Within r2SCAN+rVV10, the orthorhombic LaBSe$_3$ (100) surface in Pna2$_1$ is found to have an ionization potential (IP) of 5.5 eV. Within DFT-PBE, the rhombohedral Mg$_2$Pt$_3$Ge (0001) surface in R$\bar{3}$m is found to have a ΔE$_{ads}$ of H* (GGA-PBE) of -0.21 eV, an E$_{ad}$ for CH$_3$* at the PBE level of 0.83 eV and an E$_{ads}$(H) − E$_{ads}$(CH$_3$) from PBE of -1.04 eV.